- a single Au adatom on diamond(111), with one H on each top C atom: r2SCAN+rVV10 d_TS(ad–H), shortest, lowest-barrier hop 1.90 angstrom, saddle-point height over the outermost atom of the clean surface, lowest-energy hopping path 1.89 angstrom, net Bader charge at the saddle point of the lowest-energy hopping path -0.18 e, adatom local spin magnetic moment, magnitude, by Hirshfeld analysis at the saddle of the minimum-barrier hop 0.70 Bohr magnetons